Computed values

- orthorhombic FeCoPtNi (Pmmm, orthorhombic): r2SCAN density of states within about 0.4 eV of the Fermi energy 0.524 states/eV per atom, spin polarization around the Fermi energy -48.92 %, largest on-site spin moment 3.187 Bohr magnetons
- trigonal Rb$_{2}$Au$_{6}$P$_{2}$IBr (P3m1, trigonal), SL with (m, n) = (1, 1): PBEsol arithmetic mean of the Voigt and Reuss shear moduli 8.02 GPa, VRH-averaged elastic modulus E 20.21 GPa, elastic tensor component C$_{11}$ 39.49 GPa, elastic tensor component C$_{12}$ 16.02 GPa, elastic tensor component C$_{13}$ 9.34 GPa, elastic tensor component C$_{33}$ 10.43 GPa
- trigonal HfNbCN (P3m1, trigonal): LDA V/N 11.0 Å³ per atom
- Ta4MoWCo2 (P4/nmm), 2 + 2 superlattice: LDA (remark: doubtful: it includes the strain energy of another functional's geometry) formation energy -0.07 eV atom⁻¹
- monoclinic Cd$_{3}$ZnTe$_{2}$Se$_{2}$ (Pm, monoclinic): mBJ m$_{e}$* 0.18 mₑ
- WSeTe, sheet: LDA calculated band gap 1.43 eV
- orthorhombic Fe$_{2}$CoPt$_{3}$Rh$_{2}$ (Pmm2, orthorhombic): SevenNet-0 (machine-learned potential) arithmetic mean of the Voigt and Reuss shear moduli 67.52 GPa, VRH-averaged elastic modulus E 182.4 GPa, highest zone-center phonon frequency of the computed cell 207.0 cm-1
- InGaS$_{2}$, two-dimensional (2D) nanosheet, bilayer, parallel stacking, S over S: PBE+D3(BJ) (remark: doubtful) ionization energy 6.42 eV